1. Zr5C3N2 [R-3m], (10-110) surface: the study of adsorption in BEEF-vdW (on RPBE's structures) Bayesian error estimate σ for the adsorption energy of hydrogen (BEEF-vdW) 0.09 eV, Bayesian error estimate σ for the adsorption energy of nitrogen (BEEF-vdW) 0.14 eV, BEEF-vdW error estimate for the adsorption energy of hydrogen relative to that of nitrogen 0.11 eV
2. TiTa2C3 [P-3m1], (01-12) surface, slab: large: the study of adsorption in BEEF-vdW (on RPBE's structures) Bayesian error estimate σ for the adsorption energy of hydrogen (BEEF-vdW) 0.11 eV, Bayesian error estimate σ for the adsorption energy of nitrogen (BEEF-vdW) 0.14 eV, BEEF-vdW error estimate for the adsorption energy of hydrogen relative to that of nitrogen 0.06 eV
3. Cu11Au7Si2 [C2/m], (100) surface, slab: large: the study of adsorption in BEEF-vdW (on RPBE's structures) Bayesian error estimate σ for the adsorption energy of hydrogen (BEEF-vdW) 0.11 eV, Bayesian error estimate σ for the adsorption energy of oxygen (BEEF-vdW) 0.25 eV, BEEF-vdW error estimate for the adsorption energy of hydrogen relative to that of oxygen 0.17 eV
4. Nb14O17(010) surface [Cmmm], slab: large: the study of adsorption in BEEF-vdW (on RPBE's structures) Bayesian error estimate σ for the adsorption energy of hydrogen (BEEF-vdW) 0.18 eV
5. AlTi2Si3(001) surface [Amm2], slab: large: the study of adsorption in BEEF-vdW (on RPBE's structures) Bayesian error estimate σ for the adsorption energy of hydrogen (BEEF-vdW) 0.08 eV
6. GaZrGe2(010) surface [Cmcm], slab: large: the study of adsorption in BEEF-vdW (on RPBE's structures) Bayesian error estimate σ for the adsorption energy of hydrogen (BEEF-vdW) 0.08 eV, Bayesian error estimate for the OH adsorption energy (BEEF-vdW) 0.15 eV, standard deviation of E_ads(H) − E_ads(OH) over the BEEF-vdW ensemble 0.09 eV
7. NbO-type ReN(100) surface, slab: large: the study of adsorption in BEEF-vdW (on RPBE's structures) Bayesian error estimate σ for the adsorption energy of hydrogen (BEEF-vdW) 0.06 eV, Bayesian error estimate σ for the adsorption energy of nitrogen (BEEF-vdW) 0.18 eV, BEEF-vdW error estimate for the adsorption energy of hydrogen relative to that of nitrogen 0.14 eV
8. Zr28Ti8In8Pb5SnC20Bi6Te(001) surface [Cm], slab: large: the study of adsorption in BEEF-vdW (on RPBE's structures) Bayesian error estimate σ for the adsorption energy of hydrogen (BEEF-vdW) 0.06 eV, Bayesian error estimate for the OH adsorption energy (BEEF-vdW) 0.16 eV, standard deviation of E_ads(H) − E_ads(OH) over the BEEF-vdW ensemble 0.12 eV
9. Ni3IrAs3Se5 [P1], (100) surface, slab: large: the study of adsorption in BEEF-vdW (on RPBE's structures) Bayesian error estimate σ for the adsorption energy of hydrogen (BEEF-vdW) 0.08 eV, Bayesian error estimate σ for the adsorption energy of sulfur (BEEF-vdW) 0.14 eV, BEEF-vdW error estimate for the adsorption energy of hydrogen relative to that of sulfur 0.16 eV
10. Ga2Cu3Pd(01-12) surface [P-3m1], slab: large: the study of adsorption in BEEF-vdW (on RPBE's structures) Bayesian error estimate σ for the adsorption energy of hydrogen (BEEF-vdW) 0.10 eV, Bayesian error estimate for the CO adsorption energy (BEEF-vdW) 0.15 eV, standard deviation of E_ads(H) − E_ads(CO) over the BEEF-vdW ensemble 0.09 eV
11. IrNi3As4Se4(100) surface [P1], slab: large: the study of adsorption in BEEF-vdW (on RPBE's structures) Bayesian error estimate σ for the adsorption energy of hydrogen (BEEF-vdW) 0.11 eV, Bayesian error estimate σ for the adsorption energy of sulfur (BEEF-vdW) 0.22 eV, BEEF-vdW error estimate for the adsorption energy of hydrogen relative to that of sulfur 0.23 eV
12. B2 GaRu(110) surface [Pm-3m], slab: large: the study of adsorption in BEEF-vdW (on RPBE's structures) Bayesian error estimate σ for the adsorption energy of hydrogen (BEEF-vdW) 0.08 eV
13. Zn2Cu3Pd(100) surface [C2/m], slab: large: the study of adsorption in BEEF-vdW (on RPBE's structures) Bayesian error estimate σ for the adsorption energy of hydrogen (BEEF-vdW) 0.10 eV, Bayesian error estimate for the CO adsorption energy (BEEF-vdW) 0.12 eV, standard deviation of E_ads(H) − E_ads(CO) over the BEEF-vdW ensemble 0.06 eV
14. Ti2HfCN2(001) surface [Immm]: the study of adsorption in BEEF-vdW (on RPBE's structures) Bayesian error estimate σ for the adsorption energy of hydrogen (BEEF-vdW) 0.13 eV
15. VNb2Te4(101) surface [C2/m], slab: large: the study of adsorption in BEEF-vdW (on RPBE's structures) Bayesian error estimate σ for the adsorption energy of hydrogen (BEEF-vdW) 0.13 eV
16. Pd5B2 [C2/c], (100) surface, slab: large: the study of adsorption in BEEF-vdW (on RPBE's structures) Bayesian error estimate σ for the adsorption energy of hydrogen (BEEF-vdW) 0.12 eV, Bayesian error estimate σ for the adsorption energy of sulfur (BEEF-vdW) 0.13 eV, BEEF-vdW error estimate for the adsorption energy of hydrogen relative to that of sulfur 0.15 eV